When the gas-phase reaction Ag(Me-amd) + H2O → Ag(OH) + HMe-amd (Me-amd: N,N'-dimethylacetamidinato) is calculated with PBE0-D3(BJ), the absolute wavenumber of the transition state's imaginary normal mode is 546 cm^-1, the O-H distance of the breaking bond at the TS is 1.146 Å, the Ag-N distance of the breaking bond at the TS is 2.934 Å, the forming N-H bond length in the transition state is 1.366 Å and the forming Ag-O bond length in the transition state is 2.229 Å.
We ran r²SCAN on Cl_i in a-In-Ga-O (In:Ga = 1:1) (at a site where it rests at charge -1 as a chloride ion, with Cl bonded to Ga at 2.40 Å, Ga at 2.57 Å, In at 2.60 Å, Fermi level at the conduction band minimum, against ½Cl2) (remark: a learned potential made the glass; not checked against measurements; one site in one model) and found that its energy of formation for charge state -1 is -0.60 eV.
When a Mo atom (bonded to 6 C, and to 2 Co of the surface) of intact adsorbed Mo(CO)6 on pristine cobalt (0001) substrate (coverage 1.19 × 10¹⁴ cm⁻²) is calculated with RPBE ΔSCF on r2SCAN+rVV10 geometries (remark: not checked against measurements; at best metastable, as a reacted form is lower; less sure for a transition metal in a compound), the vacuum-referenced Mo 3d5/2 binding-energy shift from Mo bonded to 6 C in gas-phase molybdenum hexacarbonyl (using the adsorbate-free surface's work function) is -2.04 eV.
When the gas-phase reaction Hf(MeCp)Cl3 → Hf(MeCp)Cl2 + Cl is calculated with a collision-limit estimate on ωB97M(2)//PBE0-D3(BJ) (remark: not checked against measurements), the upper bound on log10(k∞/s⁻¹) at 200 °C is -36.8, the upper bound on log10(k∞/s⁻¹) at 300 °C is -27.4 and the upper bound on log10(k∞/s⁻¹) at 400 °C is -20.8.